Computed values

Formula, Space group, System, Theory, Remark, Result
gaseous Co(acac)2⁻, -, "triplet, anion of: bis(acetylacetonato)cobalt", ωB97X-D3(BJ), a ground state's spin is unsure, distance between the central Co atom and a coordinating O atom 2.053 angstrom; smallest O–Co–O bond angle 90 degrees; largest O–Co–O bond angle 180 degrees
Al substituted at the W position in non-crystalline WSi2, -, "mean across local environments, one per site", PBEsol on r²SCAN geometries, not checked against measurements; a learned potential made the glass, substitution energy relative to bulk Al and bulk W 1.00 eV
"Zn_Si in CoSi(100) (Co/Si-terminated, site depth 3.0 Å)", -, -, r²SCAN+rVV10 on rescaled rev-vdW-DF2 geometries, the same calculation in rev-vdW-DF2 missed its lab check on pure metals; the slab may have a lower magnetic state; the clean slab may be magnetic, formation energy of substitutional Zn on the Si site (referenced to the elemental solids) 1.28 eV
SiBr4 adsorbed on Si-terminated C49-TiSi2(021) (axes a < c < b), -, -, detailed balance with unit sticking on r²SCAN+rVV10//rev-vdW-DF2, the same calculation in rev-vdW-DF2 missed its lab check on binding energies, log10(k_des/s⁻¹) at 200 °C 12.5; log10(k_des/s⁻¹) at 300 °C 13.1; log10(k_des/s⁻¹) at 400 °C 13.5
(0001) surface of cobalt with one adatom, -, "reaction Co* + 2 CH3COOH(g) → Co(CH3COO)2(g) + H2(g) at the added Co atom (originally bonded to 3 Co), cell area 1.31 nm²", RPBE//r²SCAN+rVV10, not checked against measurements; another spin state is close in energy, ΔE_rxn per atom removed (overall reaction) 0.68 eV
diamond cubic Si, Fd-3m, "Au on Si's site next to interstitial H, net spin 2 μB at charge 0 and 1 μB at charge -1", HISS, "the spin is unsure; one vibration describes it poorly; such barriers missed their lab check, and real ones can be far lower", "non-radiative electron-capture barrier by Marcus theory, starting from charge state 0 0.17 eV"
"initially bare RuAl(110), after adsorbing 16.0 Br per nm²", -, "reaction HBr(g) → Br(surface) + 1/2 H2(g), 1.00 nm² cell", rev-vdW-DF2//r²SCAN+rVV10, "r2SCAN+rVV10 missed its lab check; a rebuilt layer, which a real surface needn't reach; r2SCAN+rVV10's magnetism here may be an artefact", mean energy of reaction for building up this coverage from zero -0.88 eV
bare TiN(100), -, "reaction MoCp2H2 → MoH2(C5H5)* + C5H5* (MoCp2H2 = bis(cyclopentadienyl)dihydridomolybdenum), 1.16 nm² cell, gas at 10 Pa", transition-state theory on r²SCAN+rVV10, "this method missed its lab check on sticking probabilities; a higher saddle may lie on the way; crowded by its periodic images; the adsorbed molecule has a nearly broken bond; the product can fall back, so it assumes a further step that takes 1 s", "log₁₀ of the net reaction rate per surface site (s⁻¹) at 150 °C, side reactions ignored 2.0; log₁₀ of the net reaction rate per surface site (s⁻¹) at 250 °C, side reactions ignored 1.8; log₁₀ of the net reaction rate per surface site (s⁻¹) at 350 °C, side reactions ignored 1.6; log₁₀ of the net reaction rate per surface site (s⁻¹) at 450 °C, side reactions ignored 1.4"
the third intermediate in the aqueous cleavage of the Si-Si bond of SiF-Si across the dimer of a nine-atom cage cut from Si(100) and capped with H (a cluster model of silicon) by F⁻, -, "3 further explicit waters, etchant at 1 mol/L, associative path; at this point: with the bond broken and a new group on the center", B3LYP-D4/C-PCM, -, distance between the central Si and the leaving Si 4.528 angstrom; Si–O distance to the incoming group 2.118 angstrom; entering group–reaction centre–leaving group bond angle 45 degrees
"initially bare Si0.5Ge0.5(100), with buckled dimers (p(2×2)), after adsorbing 4.9 HF per nm²", -, cell area 1.23 nm², r²SCAN+rVV10, "a rebuilt layer, which a real surface needn't reach; one random arrangement of the alloy", "⟨q_Bader⟩, added F, CN_Si = 1 -0.87 e; mean F-Si bond length for added F bonded to 1 Si 1.592 angstrom"
a-C:H with 36 at.% H (modeled as C96H54), -, "reaction C=C + H2O → C(OH)-CH of one molecule with one C=C bond, at one 1.37 Å bond picked for a low product, with the attacked C bonded to 1 H and 2 C, and the double bond's other C to 3 C at angles of 108° and 127° to the bond", r²SCAN+rVV10, this method missed its lab check on reaction energies; the glass is a bond-switching model, ΔrG at 25 °C and gas partial pressures of 1 bar each -0.29 eV; ΔrG at 400 °C and gas partial pressures of 1 bar each 0.37 eV; ΔrG at 900 °C and gas partial pressures of 1 bar each 1.23 eV
ZnInGaO4, "R3m, #160", "F(O) center, direction-averaged, ordered crystal model, O site in a 1 Ga/3 Zn coordination shell, defect charge q = +1, N_def = 1×10^20 cm^-3, phonon-electron scattering omitted", r²SCAN + T-matrix and Boltzmann transport, "this method missed its lab check on dopants that give free carriers; the defect's scattering is probably a little low; the real, disordered material conducts heat much less well", "κL (300 K, defect IFC perturbation only) 21.6 W/(m K)"